crystal	space group	functional	result
cesium potassium chloride Cs2KCl3	P-3m1, #164	r²SCAN	formation enthalpy -2.22 eV/atom
Ba-Ag-Zn-Ga compound BaAgZn2Ga	Imm2, #44	AM05	electronic DOS in a window of about ±0.2 eV centered on the Fermi energy 0.503 states/eV per atom